Computed values

We ran r2SCAN+D4 on HfNCl (Pmmn) and found that its effective hole mass m_h* along the direction of smallest mass is 0.37 m0, its energy separation between the highest and second-highest valence bands at the VBM k-point is 1.10 eV and its average in-plane hole effective mass is 0.40 m0.